Calculated properties

crystal; system; functional; remark; result
β-Si3N4(0001) surface with 6.0 NH2/nm² and 6.0 NH/nm²; reaction N-H* + Mn(EtCp)2 → N-Mn(EtCp)* + EtCpH (first ligand exchange), 1.50 nm² slab cell; transition-state theory on HSE06-D3(BJ)//r2SCAN+rVV10; "r2SCAN+rVV10 missed its lab check on barriers; a higher saddle may lie on the way; a spin crossing wasn't calculated"; "log10 of the rate constant of crossing the barrier in s⁻¹ (from the adsorbed state, 100 °C) 4.2; log10 of the rate constant of crossing the barrier in s⁻¹ (from the adsorbed state, 200 °C) 6.2; log10 of the rate constant of crossing the barrier in s⁻¹ (from the adsorbed state, 300 °C) 7.5; log10 of the rate constant of crossing the barrier in s⁻¹ (from the adsorbed state, 400 °C) 8.4"
otherwise clean Ge(001)-(2×1) surface; reaction Br* + H* → HBr(g) (recombinative desorption) at facing atoms of two dimer rows (Ge-Br and Sn-H), 2.56 nm² slab cell; transition-state theory on r2SCAN+rVV10; "this method missed its lab check on barriers; the products lie above the transition state"; "log10 of the rate constant of crossing the barrier in s⁻¹ (300 °C) 4.4; log10 of the rate constant of crossing the barrier in s⁻¹ (400 °C) 5.7; log10 of the rate constant of crossing the barrier in s⁻¹ (500 °C) 6.6"